* second transition state in the aqueous cleavage of the Si-Si bond of Si(SiH₃)(OH)₂-SiH₃ (a cluster model of silicon) by F⁻, 4 further explicit waters, etchant at 1 mol/L, associative path; at this point: Si-Si breaks: ωB97M-V/SMD//B3LYP-D4 bond order (Wiberg) of the Si–Si linkage to the departing fragment 0.22, intrinsic atomic orbital (IAO) charge on the Si center 1.49 e, IAO atomic charge on the departing Si atom -0.24 e